Computed values

compound, space group, theory, remark, heat of formation [eV atom⁻¹]
Ag3PdHf2, #99, LDA, doubtful: it includes the strain energy of another functional's geometry, -0.30
ordered HfGa0.5Al1.5, #166, MS2, doubtful: it includes the strain energy of another functional's geometry, -0.46
ordered CaSi0.5Ge0.5O3, #225, RPA@r²SCAN, -, -2.79
W2CuPt, Pmmm, PBEsol, -, 0.05
Au3AgTa6, #38, HSE06, -, -0.10
Ga2Ir3Sr, #191, PET-OMAD-S (machine-learned potential), -, -0.46
LaGe2Al2, I4/mmm, vdW-DF3-opt2, -, -0.44
MgCd2STe2, #156, r2SCAN, -, -0.78
CsRbCu4V2S8, Pm, HSE06, -, -0.97
Hg2SeTe, I-42d, HSE06, -, -0.29
Pd2GaMg, #225, rVV10, -, -0.66
Pt3SnS8, #12, r²SCAN+D3(BJ)-ATM+SOC, -, -0.55
Ta2VTiC4, #10, r2SCAN, -, -0.79
NiPTe, #156, HSE06, doubtful: it includes the strain energy of another functional's geometry, -0.09
ordered In0.5Al0.5As0.25P0.75, #156, vdW-DF3-opt1, -, -0.38
CdAg2SiSTe3, #8, TM, -, -0.14
LuScTi2O7, C2, LDA, doubtful: it includes the strain energy of another functional's geometry, -3.61
CaBr4, #2, optB88-vdW, -, -1.63
ordered TaW0.5Mo0.5As2, #38, PBEsol, -, -0.36
NbTa5N6, #174, HSE06, doubtful: it includes the strain energy of another functional's geometry, -1.30
Zr2ZnN, #160, optB86b-vdW, doubtful: it includes the strain energy of another functional's geometry, -1.06
HgSnMgPbTe4, #10, r²SCAN+SOC, -, -0.38
HgMg6Se3Te4, #160, PET-MAD-S 1.6 (machine-learned potential), -, -1.08
SnCd4Te5, #139, optB86b-vdW, doubtful: it includes the strain energy of another functional's geometry, -0.29